When the transition state of the gas-phase protolysis Hf(CH3O)3F + CH3OH → Hf(CH3O)4 + HF (singlet path) is calculated with ωB97X-D3(BJ), the breaking Hf–F bond length is 2.38 Å, the Hf-F Mayer bond order (breaking bond) is 0.31, the breaking H–O bond length is 1.32 Å, the H-O Mayer bond order (breaking bond) is 0.31, the length of the forming Hf–O bond is 2.08 Å and the forming-bond Hf-O Mayer BO is 0.66. When the gas-phase formation of HfH3F and AlH2F from HfH2F2 and AlH3 via ligand exchange is calculated with ωB97X-D3(BJ), the bond length r(Hf–F) (reactant 1, reacting bond) is 1.89 Å, the MBO of the reacting Hf–F bond in reactant 1 is 1.01, the Hirshfeld atomic charge on hafnium in reactant 1 is 0.87 e, the second reactant's reacting Al–H bond length is 1.59 Å, the Mayer bond order of the second reactant's reacting aluminum–hydrogen bond is 0.95 and the net atomic charge of Al in the second reactant from Hirshfeld analysis is 0.49 e.